First-principles data

formula, symmetry, functional, remark, result
WNbS3Te, #156, HSE06+D3(BJ), -, DOS within ~0.2 eV of EF 0.362 states/eV per atom; GH 44.84 GPa; polycrystalline Young's modulus (Hill) 111.0 GPa; elastic modulus C11 221.7 GPa; elastic modulus C12 48.65 GPa; elastic modulus C13 12.31 GPa
MgCdZnTe3, #160, DFT-r2SCAN, without LO-TO splitting, highest optical phonon frequency at Γ 265 cm^-1